Calculated properties

* Cs<sub>3</sub>TaTe<sub>4</sub> (space group Pnma, #62), temperature: 300: r2SCAN+rVV10 κ<sub>L</sub> along the highest-κ direction at 300 K (r2SCAN, BTE) 0.18 W/(m·K), κ<sub>L</sub> (avg., isotopically pure, 300 K, r2SCAN-BTE) 0.16 W/(m·K), 4-phonon to total scattering rate ratio for heat-carrying modes (phonon BTE, r2SCAN, 300 K) 26.3 %, phonon mean free path at 50% cumulative lattice thermal conductivity at 300 K (BTE, r2SCAN) 1.8 nm, r2SCAN-BTE κ<sub>l</sub> ∥ a at 300 K 0.15 W/(m·K), phonon thermal conductivity along b at 300 K from r²SCAN Boltzmann transport calculations 0.18 W/(m·K)
* BaSrSn (space group F-43m), temperature: 300: r²SCAN κ<sub>L</sub> along the highest-κ direction at 300 K (r2SCAN, BTE) 2.15 W/(m·K), κ<sub>L</sub> (avg., isotopically pure, 300 K, r2SCAN-BTE) 2.17 W/(m·K), 4-phonon to total scattering rate ratio for heat-carrying modes (phonon BTE, r2SCAN, 300 K) 8.0 %, phonon mean free path at 50% cumulative lattice thermal conductivity at 300 K (BTE, r2SCAN) 25.0 nm, r2SCAN-BTE κ<sub>l</sub> ∥ a at 300 K 2.15 W/(m·K), phonon thermal conductivity along b at 300 K from r²SCAN Boltzmann transport calculations 2.15 W/(m·K)
* braggite PdPt<sub>3</sub>S<sub>4</sub>, temperature: 300: r²SCAN κ<sub>L</sub> along the highest-κ direction at 300 K (r2SCAN, BTE) 28.55 W/(m·K), κ<sub>L</sub> (avg., isotopically pure, 300 K, r2SCAN-BTE) 29.32 W/(m·K), 4ph share of heat-carrying phonon scattering at T = 300 K in r2SCAN 14 %, phonon mean free path at 50% cumulative lattice thermal conductivity at 300 K (BTE, r2SCAN) 166.4 nm, r2SCAN-BTE κ<sub>l</sub> ∥ a at 300 K 28.55 W/(m·K), phonon thermal conductivity along b at 300 K from r²SCAN Boltzmann transport calculations 28.55 W/(m·K)
* ZnGaAsS (space group R3m, #160), temperature: 300: r2SCAN+rVV10 κ<sub>L</sub> along the highest-κ direction at 300 K (r2SCAN, BTE) 22.13 W/(m·K), κ<sub>L</sub> (avg., isotopically pure, 300 K, r2SCAN-BTE) 22.59 W/(m·K), 4-phonon to total scattering rate ratio for heat-carrying modes (phonon BTE, r2SCAN, 300 K) 10.5 %, phonon mean free path at 50% cumulative lattice thermal conductivity at 300 K (BTE, r2SCAN) 203.9 nm, r2SCAN-BTE κ<sub>l</sub> ∥ a at 300 K 22.13 W/(m·K), phonon thermal conductivity along b at 300 K from r²SCAN Boltzmann transport calculations 22.13 W/(m·K)
* moissanite-6H (silicon carbide): r²SCAN κ<sub>L</sub> along the highest-κ direction at 300 K (r2SCAN, BTE) 420.67 W/(m·K)
* Cs<sub>2</sub>CdGeTe<sub>4</sub> (space group I-42m, #121): r2SCAN+rVV10 κ<sub>L</sub> along the highest-κ direction at 300 K (r2SCAN, BTE) 1.34 W/(m·K)
* MgBe2O3 (space group Pbcn): r²SCAN κ<sub>L</sub> along the highest-κ direction at 300 K (r2SCAN, BTE) 17.67 W/(m·K)
* Au<sub>7</sub>InGa<sub>3</sub>Rh<sub>3</sub>O<sub>14</sub> (space group P-3, #147): r²SCAN κ<sub>L</sub> along the highest-κ direction at 300 K (r2SCAN, BTE) 17.42 W/(m·K), κ<sub>L</sub>/κ<sub>L</sub>,bulk for a grain size of 50 nm (r2SCAN, 300 K) 42 %
* YRh(BO<sub>3</sub>)<sub>2</sub> (space group R-3, #148), temperature: 300: r²SCAN κ<sub>L</sub> along the highest-κ direction at 300 K (r2SCAN, BTE) 14.95 W/(m·K), κ<sub>L</sub> (avg., isotopically pure, 300 K, r2SCAN-BTE) 14.17 W/(m·K), 4-phonon to total scattering rate ratio for heat-carrying modes (phonon BTE, r2SCAN, 300 K) 4.0 %, phonon mean free path at 50% cumulative lattice thermal conductivity at 300 K (BTE, r2SCAN) 58.7 nm, r2SCAN-BTE κ<sub>l</sub> ∥ a at 300 K 14.95 W/(m·K), phonon thermal conductivity along b at 300 K from r²SCAN Boltzmann transport calculations 14.95 W/(m·K)
* Cs2InGaTe4 (space group Cc): r2SCAN+rVV10 κ<sub>L</sub> along the highest-κ direction at 300 K (r2SCAN, BTE) 0.31 W/(m·K)
* MgBe2Cl6 (space group Pbcn), temperature: 300: r²SCAN κ<sub>L</sub> along the highest-κ direction at 300 K (r2SCAN, BTE) 1.17 W/(m·K), κ<sub>L</sub> (avg., isotopically pure, 300 K, r2SCAN-BTE) 0.92 W/(m·K), 4-phonon to total scattering rate ratio for heat-carrying modes (phonon BTE, r2SCAN, 300 K) 19.3 %, phonon mean free path at 50% cumulative lattice thermal conductivity at 300 K (BTE, r2SCAN) 2.8 nm, r2SCAN-BTE κ<sub>l</sub> ∥ a at 300 K 0.73 W/(m·K), phonon thermal conductivity along b at 300 K from r²SCAN Boltzmann transport calculations 0.83 W/(m·K)
* Ca<sub>2</sub>AuP (space group P2<sub>1</sub>/m, #11), temperature: 300: r²SCAN κ<sub>L</sub> along the highest-κ direction at 300 K (r2SCAN, BTE) 2.63 W/(m·K), κ<sub>L</sub> (avg., isotopically pure, 300 K, r2SCAN-BTE) 2.46 W/(m·K), 4-phonon to total scattering rate ratio for heat-carrying modes (phonon BTE, r2SCAN, 300 K) 9.0 %, phonon mean free path at 50% cumulative lattice thermal conductivity at 300 K (BTE, r2SCAN) 38.8 nm, r2SCAN-BTE κ<sub>l</sub> ∥ a at 300 K 2.41 W/(m·K), phonon thermal conductivity along b at 300 K from r²SCAN Boltzmann transport calculations 2.63 W/(m·K)
* ScGeAsO<sub>6</sub> (space group P312, #149), temperature: 300: r²SCAN κ<sub>L</sub> along the highest-κ direction at 300 K (r2SCAN, BTE) 19.15 W/(m·K), κ<sub>L</sub> (avg., isotopically pure, 300 K, r2SCAN-BTE) 17.23 W/(m·K), 4-phonon to total scattering rate ratio for heat-carrying modes (phonon BTE, r2SCAN, 300 K) 2.7 %, phonon mean free path at 50% cumulative lattice thermal conductivity at 300 K (BTE, r2SCAN) 50.7 nm, r2SCAN-BTE κ<sub>l</sub> ∥ a at 300 K 19.15 W/(m·K), phonon thermal conductivity along b at 300 K from r²SCAN Boltzmann transport calculations 19.15 W/(m·K)
* spinel MgRh<sub>2</sub>O<sub>4</sub> (space group Fd-3m, #227), temperature: 300: r²SCAN κ<sub>L</sub> along the highest-κ direction at 300 K (r2SCAN, BTE) 55.90 W/(m·K), κ<sub>L</sub> (avg., isotopically pure, 300 K, r2SCAN-BTE) 56.20 W/(m·K), 4-phonon to total scattering rate ratio for heat-carrying modes (phonon BTE, r2SCAN, 300 K) 2.7 %, phonon mean free path at 50% cumulative lattice thermal conductivity at 300 K (BTE, r2SCAN) 205.5 nm, r2SCAN-BTE κ<sub>l</sub> ∥ a at 300 K 55.90 W/(m·K), phonon thermal conductivity along b at 300 K from r²SCAN Boltzmann transport calculations 55.90 W/(m·K)
* Cu<sub>2</sub>Mg<sub>2</sub>Hg<sub>3</sub>CdGa<sub>2</sub>Te<sub>10</sub> (space group C2, #5), temperature: 300: r²SCAN κ<sub>L</sub> along the highest-κ direction at 300 K (r2SCAN, BTE) 1.00 W/(m·K), κ<sub>L</sub> (avg., isotopically pure, 300 K, r2SCAN-BTE) 0.84 W/(m·K), 4-phonon to total scattering rate ratio for heat-carrying modes (phonon BTE, r2SCAN, 300 K) 30.9 %, phonon mean free path at 50% cumulative lattice thermal conductivity at 300 K (BTE, r2SCAN) 9.9 nm, r2SCAN-BTE κ<sub>l</sub> ∥ a at 300 K 0.98 W/(m·K), phonon thermal conductivity along b at 300 K from r²SCAN Boltzmann transport calculations 0.51 W/(m·K)
* KPb4LaSe6 (space group I41/amd), temperature: 300: r2SCAN+rVV10 κ<sub>L</sub> along the highest-κ direction at 300 K (r2SCAN, BTE) 1.47 W/(m·K), κ<sub>L</sub> (avg., isotopically pure, 300 K, r2SCAN-BTE) 1.31 W/(m·K), 4-phonon to total scattering rate ratio for heat-carrying modes (phonon BTE, r2SCAN, 300 K) 16.1 %, phonon mean free path at 50% cumulative lattice thermal conductivity at 300 K (BTE, r2SCAN) 4.3 nm, r2SCAN-BTE κ<sub>l</sub> ∥ a at 300 K 1.47 W/(m·K), phonon thermal conductivity along b at 300 K from r²SCAN Boltzmann transport calculations 1.47 W/(m·K)
* Cd<sub>4</sub>Mn<sub>8</sub>Se<sub>3</sub>S<sub>9</sub> (space group P-4m2, #115), temperature: 300: r²SCAN (remark: without scattering by spins) κ<sub>L</sub> along the highest-κ direction at 300 K (r2SCAN, BTE) 5.08 W/(m·K), κ<sub>L</sub> (avg., isotopically pure, 300 K, r2SCAN-BTE) 4.34 W/(m·K), r2SCAN-BTE κ<sub>l</sub> ∥ a at 300 K 5.08 W/(m·K), phonon thermal conductivity along b at 300 K from r²SCAN Boltzmann transport calculations 5.08 W/(m·K), r2SCAN BTE lattice thermal conductivity along c at 300 K 2.75 W/(m·K)
* Cs<sub>3</sub>VTe<sub>3</sub>S (space group Pnma, #62), temperature: 300: r2SCAN+rVV10 κ<sub>L</sub> along the highest-κ direction at 300 K (r2SCAN, BTE) 0.21 W/(m·K), κ<sub>L</sub> (avg., isotopically pure, 300 K, r2SCAN-BTE) 0.20 W/(m·K), 4-phonon to total scattering rate ratio for heat-carrying modes (phonon BTE, r2SCAN, 300 K) 22.0 %, phonon mean free path at 50% cumulative lattice thermal conductivity at 300 K (BTE, r2SCAN) 4.8 nm, r2SCAN-BTE κ<sub>l</sub> ∥ a at 300 K 0.20 W/(m·K), phonon thermal conductivity along b at 300 K from r²SCAN Boltzmann transport calculations 0.19 W/(m·K)
* calcium indate (CaIn<sub>2</sub>O<sub>4</sub>) (space group Fd-3m, #227): r²SCAN κ<sub>L</sub> along the highest-κ direction at 300 K (r2SCAN, BTE) 14.69 W/(m·K)
* CdInPS (space group Pmn2<sub>1</sub>, #31): r²SCAN κ<sub>L</sub> along the highest-κ direction at 300 K (r2SCAN, BTE) 17.49 W/(m·K)
* GaGeSiP (space group R3m, #160), temperature: 300, grain: 20: r²SCAN κ<sub>L</sub> along the highest-κ direction at 300 K (r2SCAN, BTE) 80.33 W/(m·K), κ<sub>L</sub> (avg., isotopically pure, 300 K, r2SCAN-BTE) 91.98 W/(m·K), 4-phonon to total scattering rate ratio for heat-carrying modes (phonon BTE, r2SCAN, 300 K) 10.8 %, phonon mean free path at 50% cumulative lattice thermal conductivity at 300 K (BTE, r2SCAN) 532.2 nm, r2SCAN-BTE κ<sub>l</sub> ∥ a at 300 K 77.43 W/(m·K), phonon thermal conductivity along b at 300 K from r²SCAN Boltzmann transport calculations 77.43 W/(m·K)
* ZnGa<sub>2</sub>GeN<sub>4</sub> (space group Pmc2<sub>1</sub>, #26): r²SCAN κ<sub>L</sub> along the highest-κ direction at 300 K (r2SCAN, BTE) 74.23 W/(m·K)
* GeSi<sub>5</sub> (space group I-4m2, #119), temperature: 300: r2SCAN+rVV10 κ<sub>L</sub> along the highest-κ direction at 300 K (r2SCAN, BTE) 74.78 W/(m·K), κ<sub>L</sub> (avg., isotopically pure, 300 K, r2SCAN-BTE) 74.02 W/(m·K), 4-phonon to total scattering rate ratio for heat-carrying modes (phonon BTE, r2SCAN, 300 K) 5.0 %, phonon mean free path at 50% cumulative lattice thermal conductivity at 300 K (BTE, r2SCAN) 475.7 nm, r2SCAN-BTE κ<sub>l</sub> ∥ a at 300 K 74.78 W/(m·K), phonon thermal conductivity along b at 300 K from r²SCAN Boltzmann transport calculations 74.78 W/(m·K)
* 9R perovskite barium metasilicate: r²SCAN κ<sub>L</sub> along the highest-κ direction at 300 K (r2SCAN, BTE) 5.87 W/(m·K)